Computed values

a-InGaZnO$_4$ (low density, 5.53 g/cc), Ga atom (with a share of the trapped electrons; neighbours O at 1.86, 1.87 and 1.94 Å; nearest metal In at 2.76 Å; 1.69 Å from the defect) at an O vacancy (charge 0; the missing O was bonded to 2 In and 2 Ga; nearest metals Ga at 1.7 Å, In at 1.8 Å, In at 2.4 Å, Ga at 2.5 Å and In at 3.3 Å)
functional: HSE06 on r2SCAN geometries
remark: such values missed their lab check; a learned potential made the glass
C_Q (e²qQ/h) of ⁷¹Ga: -15.8 MHz
EFG asymmetry parameter η: 0.63